cerium thorium telluride (Ce2Th2Te7) (space group Cm, no. 8) was studied in r2SCAN+rVV10, where its mean atoms-in-molecules (AIM) charge on Ce equals 1.68 e, its mean atoms-in-molecules (AIM) charge on Th equals 2.00 e and its mean atoms-in-molecules (AIM) charge on Te equals -1.05 e. FeInO2Cl2 (space group Pmm2, no. 25) was studied in HSE, where its calculated minimum direct energy gap equals 3.46 eV. Re2Te3Se (space group P-1) was studied in r2SCAN+rVV10, where its E above hull equals 37 meV per atom, its cohesion energy equals 4.58 eV per atom, its mass density equals 9.33 g/cm3 and its formation energy with SOC equals -0.174 eV per atom. Within r²SCAN, intermetallic TaNbZn (space group Cmme, no. 67) is found to have a mean Bader basin volume V_Bader of Ta of 17.9 Å3, a mean Bader basin volume V_Bader of Nb of 17.1 Å3 and a mean Bader basin volume V_Bader of Zn of 15.6 Å3. Within r2SCAN + SOC, NbOI3 (space group C2) is found to have a spin-orbit-induced spin splitting in the valence band of 24 meV, a valence-band spin-splitting strength α_v of 0.46 eV Å and a conduction-band spin splitting of 7 meV. Within r²SCAN, Cu2MnSe4 (space group Imma) is found to have a heat of formation of -0.36 eV per atom. Within r²SCAN, Pt4InSn12 (space group Im-3) is found to have a mean atomic volume of 25.2 A^3/atom. Within r²SCAN, intermetallic Ca2Mn2Zn15 (space group R-3m, no. 166) is found to have an electronic DOS at the Fermi energy of 0.35 per eV per atom. Within r2SCAN+rVV10, rubidium silver indium bromide (RbAg2InBr6) (space group R3, no. 146) is found to have a mean atomic volume of 30.2 A^3/atom. Within r2SCAN+U, strontium aluminum plutonium oxide (SrAlPuO6) (space group P-31c, no. 163) is found to have a saturation magnetic polarisation J_s of 0.092 T. intermetallic Ti5NbBi2 (space group P-4m2, no. 115) was studied in r²SCAN, where its log-log slope of magnetic moment versus volume equals 1.59 and its bulk modulus equals 115 GPa. Within r²SCAN, lithium niobium oxide (Li7Nb8O24) (space group P1, no. 1) is found to have a bulk elastic modulus of 109 GPa. Gd2(C3H2O6)3·6H2O (space group R32, no. 155) was studied in r2SCAN+rVV10, where its heat of formation equals -1.35 eV per atom. calcium copper magnesium oxide (CaCuMg14O16) (space group Pmmm, no. 47) was studied in r²SCAN, where its mean atomic volume equals 9.6 A^3/atom. monoclinic Ga2O3 was studied in GW (G0W0@r2SCAN), where its calculated minimum direct energy gap equals 4.94 eV, its quasiparticle renormalization factor Z at the VBM equals 0.78, its quasi-particle pole strength at the conduction band bottom equals 0.84, its calculated E_gap with SO coupling equals 4.84 eV and its calculated smallest same-k valence-to-conduction gap with SOC equals 4.94 eV. Measurements on it find a smallest direct gap of 4.9 eV (β, ARPES) and a band gap of 4.8 eV (β, 298 K). sodium thulium uranium sulfide (Na2Tm2US6) (space group C2/m, no. 12) was studied in r²SCAN, where its separation of the two highest valence bands in the VBM spin channel equals 0.01 eV.